First-principles data

* P at the bcc Mo Σ17 (530)[001] symmetric tilt grain boundary, most stable interstitial site, solute coverage of 1 atom per 0.87 nm²: r²SCAN (remark: this method missed its lab check) E_seg relative to a substitutional site in bulk Mo (negative if bound) -1.88 eV